DFT results

formula & case & theory & remark & change from the bulk in the spacing between cation layers 5 and 6 (counted from the polarization's positive face) [%] & change from the bulk in the spacing between cation layers 6 and 7 (counted from the polarization's positive face) [%] \\
\hline
a free-standing (011) film of 8 cation layers cut from polar orthorhombic (Pca21) HfO2 & polar axis c, with 3 × (O replaced by NH) on each face per 37 Å² cell & r2SCAN+rVV10 & not checked against measurements; it may have no barrier to the lower form; only metastable & -0.5 & 5.8 \\